First-principles data

Task: estimate the r2SCAN result for Th$_2$N$_2$BrCl [P2$_1$/m, no. 11] (2 + 2 superlattice).
Answer: theoretical density 8.173 g/cm3, average nearest-neighbor distance 2.643 Å, a 7.361 Å, lattice parameter b 4.093 Å, c 8.193 Å and ∠(a, c) of the conventional cell 90.29 °

Task: estimate the LDA result for CrS$_2$ (chromium sulfide) [I-42d, no. 122].
Answer: maximum site-projected spin moment 1.797 Bohr magnetons